First-principles data

Crystal & System & Theory & Ground-state partial charge on Si from Bader analysis [e] & Bader charge on Si in the core-hole state, including the charge of the hole [e] & Adsorbate Bader electron gain in the core-hole state (overstates charge transfer) \\
\hline
OH-terminated m-HfO2(-111) (terminal OH: 2.3 nm⁻², bridging OH: 2.3 nm⁻²) & Si atom (bonded to 2 H and N, and to 2 O of the surface) of intact adsorbed SiH3(NEt2), adsorbed at an areal density of 0.76/nm² & r2SCAN on r2SCAN+rVV10 geometries & 2.93 & 2.40 & 0.64 \\